Computed values

formula	symmetry	system	functional	remark	result
CuBe3AlO5	R3m	(10-14) surface	r²SCAN	-	specific surface energy 1.68 J/m²
Ta3W2Au2	I4/mmm	-	r²SCAN	-	average volume per atom 17.1 Å^3/atom
rhombohedral O<sub>3</sub>SiSn	No. 148	-	r²SCAN	-	average volume per atom 14.2 Å^3/atom
hexagonal Ti-Al compound TiAl<sub>12</sub>	No. 176	-	r²SCAN	-	theoretical density 2.97 g/cc; energy above the convex hull of competing phases 98 meV per atom; E<sub>coh</sub> 3.71 eV atom⁻¹; DOS at E<sub>F</sub> 0.52 per eV per atom
(101) monoclinic Co<sub>6</sub>H<sub>5</sub>O<sub>12</sub> surface	No. 11	on: anion	r²SCAN+U	-	anion-site adsorption energy of CH<sub>3</sub> -0.43 eV
NaMg15Hf15CrB64	P6/mmm	-	r²SCAN	the magnetic order is undecided	largest atom-resolved magnetic moment 1.91 Bohr magnetons; magnetization 0.02 T; abs(P(E<sub>F</sub>)) 2 %
rhombohedral barium nickel oxide BaNi<sub>4</sub>O<sub>8</sub>	No. 166	-	HSE06	-	computed band gap 1.65 eV
(10-10) rhombohedral Nb-Re-Os compound Nb<sub>3</sub>ReOs surface	No. 166	-	r²SCAN	-	work function Φ 3.93 eV
rhombohedral As<sub>2</sub>Be<sub>2</sub>Mg<sub>2</sub>Te	No. 166	-	HSE06+D3	-	computed minimum direct band gap 2.64 eV; computed band-gap energy (incl. SOC) 1.01 eV; theoretical density 4.65 g/cc; energy above the convex hull of competing phases 43 meV per atom
orthorhombic Cs<sub>3</sub>Mg<sub>3</sub>CH<sub>3</sub>Br<sub>8</sub>	No. 40	-	HSE06	-	computed band gap 5.16 eV
tetragonal Zr-Pt-Sn compound ZrPt<sub>2</sub>Sn<sub>3</sub>	No. 115	-	r²SCAN+rVV10	-	net spin moment 0.00 μ_B/atom
Hf2In2N	P63/mmc	-	r²SCAN+rVV10	-	average volume per atom 18.5 Å^3/atom
tetragonal LiMo<sub>4</sub>O<sub>16</sub>Rb<sub>3</sub>Zn<sub>2</sub>	No. 122	-	r²SCAN	-	theoretical density 4.10 g/cc; energy above the convex hull of competing phases -1 meV per atom; E<sub>coh</sub> 5.04 eV atom⁻¹
cubic GeNaS<sub>3</sub>Y<sub>3</sub>	No. 214	-	r²SCAN	-	formation enthalpy -1.92 eV atom⁻¹
LiPaO3	I41/amd	-	r²SCAN+rVV10	-	net spin moment 0.00 μ_B/atom
edgarbaileyite (Hg<sub>6</sub>O<sub>7</sub>Si<sub>2</sub>)	-	-	r²SCAN	-	net spin moment 0.00 μ_B/atom